- Co at the Σ9 (221)[1-10] symmetric tilt grain boundary in fcc Rh, substituting for Rh, 2.31 solute atoms per nm²: LDA + Landauer transport (remark: the same calculation in r2SCAN missed its lab check on pure metals' clean boundaries; the functionals differ widely on the added resistance; what a magnetic solute adds depends strongly on the functional; may not be converged) spin-up areal resistance 0.796 fΩ m², spin-down RA product 0.838 fΩ m²
- single Cr atom on unsupported pristine trigonal-prismatic (1H) monolayer WSe2 at 6% equibiaxial tensile strain, adsorbed state, relaxed: r2SCAN+rVV10 (remark: this method missed its lab check) distance from the sheet's mid-plane 2.92 Å
- In-Ga-Zn oxide (amorphous, 1:4:1 metal atomic ratio), O atom (neighbours Ga at 1.84 Å (which has 4 O), Ga at 1.87 Å (5 O), In at 2.19 Å (5 O)), defect-free, melt-quenched sample 4, broadened by 1 eV, energy scale aligned to the experimental peak of ZnO: r2SCAN with a full core hole (remark: such values missed their lab check; a learned potential made the glass) onset energy of the oxygen K-edge NEXAFS spectrum at the 0.25 Mb level 532.36 eV, O K-edge absorption centroid position in the 528–548 eV window 538.95 eV, E_peak (O K-edge XAS, peak 1 of 3) 533.8 eV, O K-edge photoabsorption peak location (no. 2 of 3) 537.8 eV, position of the 3rd of 3 oxygen K-edge X-ray absorption peaks 546.1 eV
- wurtzite GaN (space group P63mc), F on N's site next to F on N's site, charge +1, spin 1/2, about C1 symmetry, nucleus: Ga with 4 N at 1.94 to 1.95 Å, 3.2 Å from the atom with the most spin: PBEsol on HSE06 geometries (remark: this charge is never the stable one) nuclear quadrupole coupling constant (NQCC) of gallium-69 3.69 MHz, Voronoi spin population of the atom 0.011 electrons
- monolayer hexagonal BN (h-BN), freestanding, one impact of a neutral 5 eV F atom, perpendicular impact aimed 0.71 Å off a top B and 0.73 Å off a top N, slab held at 0 K, depths counted downward from the highest host atom, negative above it: r2SCAN molecular dynamics (remark: one trajectory, not a mean) kinetic energy of the projectile at t = 115 fs 0.17 eV, kinetic energy of the projectile at t = 156.8 fs 0.23 eV, kinetic energy of the projectile at t = 198.7 fs 0.23 eV
- a-Ga-Zn-O (cation ratio Ga:Zn = 1:5), O atom (bonded to 1 Ga and 3 Zn at 1.90 to 2.03 Å), defect-free, melt-quenched sample 6: r2SCAN with semicore states (remark: such values missed their lab check; a learned potential made the glass) nuclear quadrupole coupling constant C_Q of ¹⁷O 1.84 MHz
- monolayer NbOCl2 in the NbOI2 structure, biaxial strain ε = -1%, uniform polarization switching, fixed cell: r2SCAN+rVV10 (remark: not checked against measurements) polarization reversal barrier 5.73 meV per 8-atom cell
- gaseous ScH(iPr)2, name: hydridodiisopropylscandium: G0W0@ωB97X-D3(BJ)//ωB97X-D3(BJ) (remark: not checked against measurements) binding energy of occupied level 7 counted down from the HOMO, degenerate levels counted once 14.5 eV, binding energy of occupied level 8 counted down from the HOMO, degenerate levels counted once 14.9 eV, binding energy of occupied level 9 counted down from the HOMO, degenerate levels counted once 15.2 eV, binding energy of occupied level 10 counted down from the HOMO, degenerate levels counted once 15.6 eV, binding energy of occupied level 11 counted down from the HOMO, degenerate levels counted once 18.7 eV, binding energy of occupied level 12 counted down from the HOMO, degenerate levels counted once 22.6 eV
- bare Cu(111), N atom (in NH; bonded to H, and to 3 Cu of the surface) of the adsorbed product of the step NH2* → NH* + H* (earlier: NH2 is adsorbed alone), coverage 1.14 per nm²: r2SCAN on r2SCAN+rVV10 geometries (remark: the product may have lower forms) atoms-in-molecules (AIM) charge on N in the ground state -1.21 e, Bader charge of N with the core hole (hole charge included) -1.23 e, increase in the adsorbate's Bader electron population with the core hole (an overestimate of the charge transfer) 0.83
- ligand-exchange pathway from ScBr3 + SiH2Cl2 to ScHBr2 + SiHBrCl2 in the gas phase: PBE0-D3(BJ)//ωB97X-D3(BJ) (remark: not checked against measurements) H(products) − H(reactants) at 298 K 134.9 kJ mol⁻¹
- bare α-Al2O3(0001), Cl atom (bonded to Al of the surface) of intact adsorbed SiH3Cl, coverage 0.73 per nm²: PBEsol ΔSCF on r2SCAN+rVV10 geometries (remark: not checked against measurements; partly dissociated, with a bond stretched by over 18%; at best metastable, as a reacted form is lower; a bond of the surface opens) EB(Cl 2p3/2) − EB(Cl 2p3/2, Cl bonded to Si in SiH3Cl gas) -1.82 eV
- clean AlN(10-10), ordered monolayer of the sulfonic acid C8H18O3S (R-SO3H → RSO3* + H*, R = octyl, H* on a surface anion): BEEF-vdW on rev-vdW-DF2 geometries (remark: this kind of calculation missed its lab check) most stable coverage by energy per molecule (among 2.59, 3.24 and 4.32) 3.24 molecules/nm²